Q: What does optB88-vdW//rev-vdW-DF2 give for CCO/Ir(100) (remark: the same calculation in rev-vdW-DF2 missed its lab check)?
A: The formation energy w.r.t. CH4(g) + H2O(g) + H2(g) is 2.38 eV.